{"compound": "Pb2SnZnS4", "space_group": "Pm, no. 6", "method": "r2SCANh", "onset of strong absorption (10 per μm) [eV]": 2.932, "reflectance at 589 nm [%]": 23.93, "refractive index at 589 nm": 2.915, "extinction coefficient at 589 nm": 0.000, "refractive index at 193 nm": 1.855, "extinction coefficient at 193 nm": 2.157}
{"compound": "CuHg2AlTe4", "space_group": "Pmn2_1, no. 31", "method": "PBEsol0", "remark": "doubtful: the k-mesh, or the interpolation on it, may be too coarse", "onset of strong absorption (10 per μm) [eV]": 2.337}
{"compound": "AlBiO3", "space_group": "C2/m", "system": "+2% biaxial strain in the (001) plane", "method": "HSE06 hybrid DFT", "onset of strong absorption (10 per μm) [eV]": 4.430, "reflectance at 589 nm [%]": 14.41, "refractive index at 589 nm": 2.224, "extinction coefficient at 589 nm": 0.000, "refractive index at 193 nm": 2.661, "extinction coefficient at 193 nm": 1.330}
{"compound": "PbCu2SiTe4", "space_group": "I222, no. 23", "method": "HSE06 hybrid DFT", "onset of strong absorption (10 per μm) [eV]": 1.941, "reflectance at 589 nm [%]": 42.48, "refractive index at 589 nm": 4.565, "extinction coefficient at 589 nm": 0.883, "refractive index at 193 nm": 1.378, "extinction coefficient at 193 nm": 2.146}
{"compound": "Hg2GeSe4", "space_group": "I-42m, no. 121", "method": "SCAN0", "onset of strong absorption (10 per μm) [eV]": 2.953, "reflectance at 589 nm [%]": 25.19, "refractive index at 589 nm": 3.005, "extinction coefficient at 589 nm": 0.164, "refractive index at 193 nm": 2.330, "extinction coefficient at 193 nm": 1.411}
{"compound": "CaHfPb2O6", "space_group": "F-43m, no. 216", "method": "revM11", "onset of strong absorption (10 per μm) [eV]": 10.56, "reflectance at 589 nm [%]": 8.058, "refractive index at 589 nm": 1.793, "extinction coefficient at 589 nm": 0.000, "refractive index at 193 nm": 1.929, "extinction coefficient at 193 nm": 0.000}
{"compound": "C40 MoSi2", "expt.": "MoSi2 (C11b, I4/mmm): refractive index = 2.52 (single crystal, at 281.8 nm, in the basal plane, ellipsometry)", "method": "TPSS", "onset of strong absorption (10 per μm) [eV]": 1.228, "reflectance at 589 nm [%]": 55.48, "refractive index at 589 nm": 5.112, "extinction coefficient at 589 nm": 2.928, "refractive index at 193 nm": 2.147, "extinction coefficient at 193 nm": 3.667}
{"compound": "scheelite-type CaWO4", "expt.": "refractive index = 1.92 (tetragonal, anisotropic)", "method": "DFT (PBEsol)", "onset of strong absorption (10 per μm) [eV]": 4.429, "reflectance at 589 nm [%]": 15.07, "refractive index at 589 nm": 2.269, "extinction coefficient at 589 nm": 0.000, "refractive index at 193 nm": 2.227}
{"compound": "NaLi2MoO4", "space_group": "P-42c", "method": "HSE06 hybrid DFT", "onset of strong absorption (10 per μm) [eV]": 6.099, "reflectance at 589 nm [%]": 10.12, "refractive index at 589 nm": 1.933, "extinction coefficient at 589 nm": 0.000, "refractive index at 193 nm": 2.626, "extinction coefficient at 193 nm": 0.607}
{"compound": "Pb2Cd3SnS6", "space_group": "P3m1, no. 156", "method": "HSE06 hybrid DFT", "onset of strong absorption (10 per μm) [eV]": 1.802, "reflectance at 589 nm [%]": 39.79, "refractive index at 589 nm": 4.159, "extinction coefficient at 589 nm": 1.007, "refractive index at 193 nm": 1.214, "extinction coefficient at 193 nm": 1.807}
{"compound": "Ge2TeS3", "space_group": "C2", "system": "+1% uniaxial strain along [010], other dimensions held", "method": "HSEsol", "onset of strong absorption (10 per μm) [eV]": 3.089, "reflectance at 589 nm [%]": 21.01, "refractive index at 589 nm": 2.692, "extinction coefficient at 589 nm": 0.000, "refractive index at 193 nm": 2.015, "extinction coefficient at 193 nm": 1.847}
{"compound": "Zn5CdSiO8", "space_group": "Immm, no. 71", "method": "HSE06 hybrid DFT", "onset of strong absorption (10 per μm) [eV]": 4.691, "reflectance at 589 nm [%]": 10.53, "refractive index at 589 nm": 1.961, "extinction coefficient at 589 nm": 0.000, "refractive index at 193 nm": 2.259, "extinction coefficient at 193 nm": 0.565}
{"compound": "chalcopyrite ZnSnP2", "space_group": "I-42d", "system": "+2% biaxial strain in the (001) plane", "method": "DFT (PBEsol)", "onset of strong absorption (10 per μm) [eV]": 1.751, "reflectance at 589 nm [%]": 42.37, "refractive index at 589 nm": 4.219, "extinction coefficient at 589 nm": 1.429, "refractive index at 193 nm": 1.199, "extinction coefficient at 193 nm": 2.526}
{"compound": "Ag2AsOF5", "space_group": "Imm2, no. 44", "system": "biaxially strained by +2% in the (001) plane", "method": "HSE06 hybrid DFT", "onset of strong absorption (10 per μm) [eV]": 6.899, "reflectance at 589 nm [%]": 3.253, "refractive index at 589 nm": 1.440, "extinction coefficient at 589 nm": 0.000, "refractive index at 193 nm": 1.558, "extinction coefficient at 193 nm": 0.085}
{"compound": "chalcopyrite CuBSe2", "method": "r2SCAN meta-GGA", "onset of strong absorption (10 per μm) [eV]": 2.716, "reflectance at 589 nm [%]": 29.86, "refractive index at 589 nm": 3.409, "extinction coefficient at 589 nm": 0.002, "refractive index at 193 nm": 2.716, "extinction coefficient at 193 nm": 1.721}
{"compound": "perovskite YScO3", "system": "uniaxial [100] strain of +1.5%, laterally clamped", "method": "DD-PBE0", "onset of strong absorption (10 per μm) [eV]": 6.878, "reflectance at 589 nm [%]": 10.86, "refractive index at 589 nm": 1.983, "extinction coefficient at 589 nm": 0.000, "refractive index at 193 nm": 2.523, "extinction coefficient at 193 nm": 0.000}
{"compound": "Cs2LiRhF6", "space_group": "Fm-3m, no. 225", "method": "r2SCAN meta-GGA", "onset of strong absorption (10 per μm) [eV]": 5.360, "reflectance at 589 nm [%]": 6.855, "refractive index at 589 nm": 1.709, "extinction coefficient at 589 nm": 0.000, "refractive index at 193 nm": 2.961, "extinction coefficient at 193 nm": 0.720}
{"compound": "TiSn3S6Se2", "space_group": "R-3m, no. 166", "method": "AM05", "onset of strong absorption (10 per μm) [eV]": 1.048, "reflectance at 589 nm [%]": 32.87, "refractive index at 589 nm": 3.197, "extinction coefficient at 589 nm": 1.197, "refractive index at 193 nm": 1.772, "extinction coefficient at 193 nm": 2.220}
{"compound": "GeH4", "space_group": "I-43m", "method": "HLE17", "onset of strong absorption (10 per μm) [eV]": 7.933, "reflectance at 589 nm [%]": 3.473, "refractive index at 589 nm": 1.458, "extinction coefficient at 589 nm": 0.000, "refractive index at 193 nm": 1.703, "extinction coefficient at 193 nm": 0.000}
{"compound": "Ag3GeF7", "space_group": "R3m, no. 160", "system": "constrained to the Ag3TiF7 lattice", "method": "DFT (PBEsol)", "onset of strong absorption (10 per μm) [eV]": 2.994, "reflectance at 589 nm [%]": 11.26, "refractive index at 589 nm": 1.972, "extinction coefficient at 589 nm": 0.238, "refractive index at 193 nm": 1.791, "extinction coefficient at 193 nm": 0.436}
{"compound": "Ga6TeSe2S3", "space_group": "P3m1, no. 156", "method": "SCAN0", "onset of strong absorption (10 per μm) [eV]": 4.196, "reflectance at 589 nm [%]": 20.50, "refractive index at 589 nm": 2.655, "extinction coefficient at 589 nm": 0.006, "refractive index at 193 nm": 3.043, "extinction coefficient at 193 nm": 2.163}
{"compound": "AgAlS2", "space_group": "R3m, no. 160", "expt.": "AgAlS2 (chalcopyrite, I-42d): refractive index = 2.3", "method": "r2SCAN50", "onset of strong absorption (10 per μm) [eV]": 6.188, "reflectance at 589 nm [%]": 14.88, "refractive index at 589 nm": 2.256, "extinction coefficient at 589 nm": 0.000, "refractive index at 193 nm": 3.196, "extinction coefficient at 193 nm": 0.300}
{"compound": "LaF3", "space_group": "P6_3/mmc, no. 194", "system": "under uniaxial strain of -1% in the [0001] direction", "expt.": "unstrained LaF3 (P-3c1): refractive index = 1.602 (at 546 nm)", "method": "HSE06 hybrid DFT", "onset of strong absorption (10 per μm) [eV]": 10.05, "reflectance at 589 nm [%]": 5.562, "refractive index at 589 nm": 1.617, "extinction coefficient at 589 nm": 0.000, "refractive index at 193 nm": 1.715, "extinction coefficient at 193 nm": 0.000}
{"compound": "NaCdF3", "space_group": "R3c, no. 161", "method": "DD-PBE0", "onset of strong absorption (10 per μm) [eV]": 9.409, "reflectance at 589 nm [%]": 2.171, "refractive index at 589 nm": 1.346, "extinction coefficient at 589 nm": 0.000, "refractive index at 193 nm": 1.404, "extinction coefficient at 193 nm": 0.000}